MnFe$_{3}$In$_{3}$GaO$_{12}$ (Cmcm) was studied in r2SCAN+U, where its highest magnetic moment on any atom equals 4.06 μ_B, its magnetisation μ$_{0M}$ equals 0.00 T and its energy by which FM order is favored over the best competing order equals -119 meV per magnetic atom.